According to r2SCAN+U, CoMgSrF6 (space group P-31c, No. 163) (for T = 300 K) has a κ_ph ∥ a of 4.3 W/(m K), a lattice contribution to the b-axis thermal conductivity of 4.3 W/(m K) and a LTC along the c-axis of 3.4 W/(m K).
According to r2SCAN, RuSrO4 (space group I4_1/a, No. 88) has an ω_max of 846 cm-1, an average phonon frequency ⟨ω⟩ of 323 cm-1, a Debye temperature from the mean phonon frequency of 619 K, a maximum phonon gap of 375 cm-1, a zero-point energy of 60.0 meV atom⁻¹ and a specific heat c_v at 298 K of 0.469 J/(g K).